DFT results

Formula, Space group, System, Method, Density of states within about 0.4 eV of the Fermi level [states/eV per atom]
La4GePTe2, P2/m, "neutral Te-on-P antisite, 32-atom cell", PBEsol, 0.361
Sr₃CaAl₈ intermetallic, No. 156, "Ga at the Al position (site 1 of 4), 1 in 24", TASK, 0.401
La2Au3, I4/mmm, "In substituting for Au (next to 6 Au and 8 La), 1 in 15", PBEsol, 0.606
FeAl3Si2, Pbcn, "Sb substituting for Si, 1 in 8", LDA, 0.241
Mg4Au2Zn, R-3m, "neutral Au vacancy, 28-atom cell", vdW-DF-cx, 0.327
TaMo₂S₃Se₃, No. 8, -, LDA, 0.379
HfPtSe₂Te₂, No. 164, "neutral antisite Se on the Te sublattice, 24-atom cell", HSE12, 0.077
3R-LiTiS2, R-3m, -, HSE06, 0.412
WPt6In, P4/mmm, "Sn substituting for In, 1 in 4", r2SCAN+SOC, 0.610
MgLaSn, P63/mmc, "Bi substituting for Sn, 1 in 12", optB88-vdW, 0.357
TaNb₄VN₆ (tantalum niobium vanadium nitride), No. 146, -, HSE06, 0.145
ZrPd6Bi, P4/mmm, -, r2SCAN+SOC, 0.404
In₂Se (diindium selenide), No. 12, -, r2SCAN, 0.173
Hf₂NbTe₆ (hafnium niobium telluride), -, "neutral Te vacancy (next to 3 Hf) in a sheet, 27-atom cell", HISS, 0.210
Zr₂Pd₂Ag₂InAl, No. 115, -, HSE12s, 0.337
Sc3RuPd2, P4/mmm, "neutral Pd vacancy, 24-atom cell", PBEsol, 0.545